{"compound": "HfTiMoNi(110)", "space_group": "P4mm, tetragonal", "system": "9.0-Å-thick slab", "method": "vdW-DF-C09", "work function φ [eV]": 3.88}